Computed values

B3LYP-D4/C-PCM predicts that the aqueous cleavage of the Si-O bond of Si(OSiH3)2Cl-OSiH3 (a cluster model of SiO2) by HF (3 further explicit waters, etchant at 1 mol/L, associative path) (remark: this method missed its lab check) has a Gibbs energy change at 25 °C on going from the structure at the foot of the ωB97M-V barrier to the one at its top of 63.5 kJ/mol.
HSE06-D3//r2SCAN+rVV10 gives RuCp2 adsorbed on amorphous SiO2 with 4.1 F per nm² (molecularly adsorbed at 0.69 per nm²) (remark: not checked against measurements; one small patch, and a learned potential made the glass; the surface is metastable, as it has a lower form) an E_ads (negative for stable adsorption) of -0.70 eV.
ωB97M-V without VV10//ωB97X-D3(BJ) predicts that gaseous MoHF2 (name: difluorohydridomolybdenum) has a permanent dipole moment of 0.54 D.
r²SCAN gives a Zn atom (bonded to 4 O; 3.45 Å from the defect) at interstitial H (charge -1; as H on metal; nearest metals Ga at 1.7 Å, Zn at 1.7 Å, Zn at 3.4 Å, In at 3.6 Å and Zn at 3.6 Å) in low-density a-InGaZnO4 (ρ = 4.75 g/cm³) (remark: such values missed their lab check; a learned potential made the glass; usually not the lowest form at this charge) a ⁶⁷Zn C_Q of -27.5 MHz and an electric field gradient asymmetry parameter of 0.63.
rev-vdW-DF2 predicts that Al(N(CH3)2)I2* on Al-terminated γ-TiAl(110) (remark: some starts fell apart, so it may be short-lived) has a minimum Al-Al bond length between adsorbate and surface of 2.75 Å, a nearest surface Ti distance from adsorbate Al of 2.75 Å, a nearest surface Al distance from adsorbate N of 2.01 Å, a nearest surface Al distance from adsorbate I of 2.82 Å, a r(Al–N) within the adsorbate of 2.00 Å and a r(C–N) within the adsorbate of 1.48 Å.
PBE0-D3(BJ) on r2SCAN+rVV10 geometries predicts that the reaction Si-O + HF → Si-F + H-O of one molecule with one Si-O bond in Si22C22O33H66 supercell representing low-k OSG (SiCOH) with one terminal methyl per Si (a single 1.64 Å bond, picked for its low TS energy, between the attacked Si (bound to 2 O, 2 C) and the leaving O (bound to 2 Si, bond angle 137°)) (remark: barely checked against measurements; the glass is a bond-switching model; probably about 0.2 eV too low, to judge by coupled cluster on molecules; the highest of 2 saddles) has a transition-state energy relative to the gas-phase molecule and pristine glass of 0.73 eV and an activation energy relative to the molecule's lowest-energy state next to the bond of 1.15 eV.
r2SCAN with semicore states gives an In atom (bonded to 6 O at 2.10 to 2.39 Å) in a-InGaZnO (In:Ga:Zn = 1:1:2) (defect-free, melt-quenched sample 1) (remark: such values missed their lab check, which had only other elements; a learned potential made the glass) a ¹¹⁵In nuclear quadrupole coupling constant (C_Q) of -120 MHz.
r²SCAN predicts that P incorporated on the Si sublattice paired with H at an interstitial site (P_Si–H_i) in Si2N2O [Cmc2_1] (charge -2, atom: O with 1 Si at 1.55 Å, 1.6 Å from the defect) has a net Bader charge on O in the ground state of -1.53 e and a Δq_Bader(O) relative to the pristine bulk of 0.11 e.
rev-vdW-DF2 gives the reaction Mo((CH3)3CN)* + O* → Mo(CH3C(CH2)(CH3)N)* + OH* on Mo(111) a d(C–H) at the transition state for the bond being cleaved of 1.48 Å, a H-O separation at the saddle point for the nascent bond of 1.24 Å, a magnitude of the TS imaginary frequency with the slab atoms held fixed of 1439 cm⁻¹, a net Bader charge of the adsorbate at the transition state of -1.74 e and a zero-point energy correction to the forward activation energy of -0.16 eV.
r2SCAN+rVV10 predicts that an isolated slab with 8 metal-atom layers built from bulk P21/c ZrO2 in the (110) orientation (H2O adsorbed on both faces, 5 per 39 Å² on each) (remark: not checked against measurements) has a ⟨M–O⟩ bond length of 3-coordinated surface O atoms of 2.09 Å, a mean Bader charge of 3-coordinate oxygen at the surface of -1.30 e, a mean d(M–OH) for surface OH bonded to 1 cation of 2.13 Å, a net Bader charge averaged over surface OH units each bonded to 1 metal ion of -0.70 e, an average bond length d_avg between surface OH and its 2 coordinating cations of 2.18 Å and a mean Bader charge qB of surface OH species shared by 2 metal centres of -0.70 e.
r2SCAN molecular dynamics gives the recoil ejection of SiH3 from the surface of Si(111), with one H on each top Si atom, then modified (added H: 5.2 per nm²) (T = 0 K, supercell area 1.15 nm², outward normal recoil of the whole SiH3 species, with its Si atom 0.55 Å deeper than the topmost atom and 1 Si–Si bond to the surface) (remark: this method missed its lab check on differences between elements' cohesive energies; the threshold for a recoil of one of its atoms alone could be quite different) a recoil energy threshold of 3.79 eV and a recoil-threshold to frozen-atom-removal energy ratio of 1.30.
r²SCAN gives a-In-Ga-Zn-O (In:Ga:Zn = 5:1:6) containing an Cl_i defect (charge -1, as a chloride ion, with Cl bonded to Zn at 2.31 Å, Zn at 2.37 Å, In at 2.98 Å) (remark: a learned potential made the glass) a highest harmonic frequency from a partial Hessian of the defect atoms only of 273 cm⁻¹ and a Bader effective charge of that Cl of -0.66 e.